First-principles data

Co2Pd3Ni4 in C2/m by PBEsol → lowest zone-center optical phonon frequency (negative if imaginary) 134.5 cm⁻¹
MgPd2Ga in Fm-3m, neutral Ga antisite on the Mg site, 32-atom simulation cell, with respect to the elemental phases by r²SCAN → formation energy E_f 0.4 eV
Pb2SnSeTe2 in P3m1, neutral Se antisite on the Te site (next to 3 Pb and 3 Sn), periodic cell with 24 atoms by LDA → calculated largest eigenvalue gap in the neighborhood of the Fermi level 0.294 eV, calculated highest occupied to lowest unoccupied eigenvalue gap 0.294 eV
Ta3Ge2 in P4/mbm, (100) face, film thickness 3.4 Å by HSE03 (remark: doubtful: it includes the strain energy of another functional's geometry) → surface energy per unit area 2.5 J m⁻²
wurtzite AlAs in P63mc by r²SCAN+rVV10 → reciprocal of the direction-averaged inverse hole effective mass 0.337 m_e
PdTl2F6 in Fm-3m, substitutional Ge on the Tl site, 1/8 substitution by HSE06 → calculated largest eigenvalue gap in the neighborhood of the Fermi level 1.522 eV, calculated highest occupied to lowest unoccupied eigenvalue gap 0.155 eV, net spin magnetisation per cell 1 μB, largest local magnetic moment (spin contribution) 0.277 μB
NbMo3S4Se4 in P-6m2, neutral S antisite on the Se site (next to 3 Mo), 36-atom simulation cell, with respect to the elemental phases by rVV10 → formation energy E_f -0.5 eV
RuPdNi2B2 in Fmm2 by PBEsol+DMFT → calculated band gap Eg 0.0 eV